At the AM05 level, the neutral zirconium vacancy (14-fold site) in Zr2In (P6_3/mmc, hexagonal) (36-site supercell) shows a density of states within about 0.4 eV of the Fermi level of 1.014 states/eV per atom.
According to DFT (PBEsol), the (0001) surface plane of BaAu3Bi3 (P6_3/m, hexagonal) (4.8 Å thick) has a mean distance to the nearest neighbour of 2.877 Å, a distance between the film's outermost nuclei of 3.897 Å and a shortest distance between two atoms of 2.818 Å.
According to hybrid DFT (HSE06), Sc6HfZr (Pmm2) has a calculated band gap of 0.00 eV.
At the DFT (r2SCAN) level, a manganese substitutional on nickel in nickel oxide (R-3m, rhombohedral) (on 1 of 14 sublattice sites) shows a substitution energy of -1.48 eV.
According to DFT (r2SCAN), the (010) surface of Hg3SeTe2 (Imm2) (13.6 Å film) has an ionization energy of 5.11 eV.
At the hybrid DFT (HSE06) level, La18Ir3CoNi2 (P-1, triclinic) shows a density of states within about 0.4 eV of the Fermi level of 0.923 states/eV per atom.
According to DFT (r2SCAN), the (110) surface plane of La5NS4 (I4/mmm, tetragonal) (8.6 Å thick) has a work function of 1.99 eV.
At the r²SCAN+SOC level, Mg3La4Co2 (P2/m, monoclinic) shows a density of states within about 0.4 eV of the Fermi level of 0.874 states/eV per atom.
At the rVV10 level, a 2D sheet of NbW2S4Te2 (Cm, monoclinic) (layer count 1) shows a cleavage energy of 0.49 J/m2.
According to BLYP, a tin substitutional on zirconium in a sheet of ZrPtSSe3 (on 1 of 6 sublattice sites) (remark: doubtful) has an ionization energy of 5.43 eV.
At the HSE03 level, the (100) surface plane of ordered Ga0.4Al0.6P (C2, monoclinic) (12.9 Å thick) shows an ionization energy of 5.43 eV.
At the HSEsol level, the (010) surface of Au2Ag7Ga2 (C2/m) (4.0 Å film) shows a calculated band gap of 0.00 eV.
At the WC level, the (110) surface plane of ordered HgSe0.5Te0.5 (I-42d, tetragonal) (9.0 Å thick) shows an electron affinity of 4.31 eV.
At the DFT (r2SCAN) level, a zinc substitutional on iridium (14-fold site) in Zr3Ir4 (R-3, rhombohedral) (on 1 of 16 sublattice sites) shows a density of states within about 0.4 eV of the Fermi level of 0.589 states/eV per atom.
According to EAM (force field), TaMo6 (R-3, rhombohedral) has a lowest optical phonon at the zone centre (negative if imaginary) of 104.2 cm⁻¹.
At the r²SCAN+SOC level, neutral selenium on the sulfur site (site 2 of 3) in a sheet of NbWS3Se (36-site supercell) (remark: doubtful) shows a work function of 5.95 eV.
At the r²SCAN+rVV10 level, Sn3Ge7Si2 (Cm, monoclinic) shows a density of states within about 0.4 eV of the Fermi level of 0.035 states/eV per atom.
According to BEEF-vdW, a neutral interstitial helium atom in Ag2AlAsS4 (P1, triclinic) (32-site supercell, all Δμ = 0 relative to the elemental phases) (remark: doubtful: it includes the strain energy of another functional's geometry) has a formation energy of 0.71 eV.
At the DFT (r2SCAN) level, a neutral sodium self-interstitial in Rb2NaVF6 (Fm-3m, cubic) (30-site supercell, all Δμ = 0 relative to the elemental phases) (remark: doubtful: it includes the strain energy of another functional's geometry) shows a formation energy of -0.12 eV.
According to r²SCAN+SOC, the (100) surface plane of Ag2CuSbSe4 (I-42m, tetragonal) (14.3 Å thick) has a density of states within about 0.2 eV of the Fermi level of 0.390 states/eV per atom.
At the DFT (r2SCAN) level, Heusler TiCo2Si shows a density of states within about 0.2 eV of the Fermi level of 0.215 states/eV per atom, a mean Fermi velocity of 4.241 10⁵ m/s, a spin polarisation near the Fermi level of 100 % and a largest spin moment on one atom of 1.163 μB.
At the hybrid DFT (HSE06) level, YScAl4N6 (Pm, monoclinic) shows a calculated band gap of 2.47 eV.
According to DFT (r2SCAN), a sulfur substitutional on tellurium (next to 1 Bi and 5 Sn) in Sn4BiTe5 (I4/m, tetragonal) (on 1 of 15 sublattice sites) has a substitution energy of -0.09 eV.
According to DFT (PBEsol), NdNi2Sb2 (P4/nmm) has a density of states within about 0.2 eV of the Fermi level of 1.983 states/eV per atom, a spin polarisation near the Fermi level of 77.34 % and a largest spin moment on one atom of 3.308 μB.
At the hybrid DFT (HSE06) level, B4PAs2Sb (Cm) shows a calculated smallest direct gap of 1.768 eV.
At the PET-MAD-S 1.6 (machine-learned potential) level, AgGaTeSe (I2_12_12_1, orthorhombic) shows a volume of 27.6 Å³/atom.
According to hybrid DFT (HSE06), neutral calcium on the barium site in BaCa2Au2 (Cmc2_1, orthorhombic) (30-site supercell, all Δμ = 0 relative to the elemental phases) (remark: doubtful: it includes the strain energy of another functional's geometry) has a formation energy of 0.07 eV.
According to DFT (LDA), a copper substitutional on silver in Pd2AgSe4 (I4_1/amd, tetragonal) (on 1 of 4 sublattice sites) (remark: doubtful: it includes the strain energy of another functional's geometry) has a substitution energy of -0.17 eV.
According to vdW-DF3-opt2, a hafnium substitutional on yttrium (10-fold site) in Y2NiGe6 (Pm, monoclinic) (on 1 of 8 sublattice sites) (remark: doubtful: it includes the strain energy of another functional's geometry) has a substitution energy of 1.03 eV.
At the DFT (r2SCAN) level, the neutral nitrogen vacancy (next to 3 Ge) in ordered Sn0.5Ge2.5N4 (I-4, tetragonal) (28-site supercell, all Δμ = 0 relative to the elemental phases) shows a formation energy of 2.76 eV.
At the r²SCAN+D3(BJ) level, ordered Sn0.5Ge0.5Se2 (P-42c, tetragonal) shows a hole mass (harmonic mean over directions) of 0.384 m_e.
At the hybrid DFT (HSE06) level, the (110) surface plane of MgRuNiGa (F-43m, cubic) (10.5 Å thick) (remark: doubtful) shows a density of states within about 0.2 eV of the Fermi level of 0.406 states/eV per atom.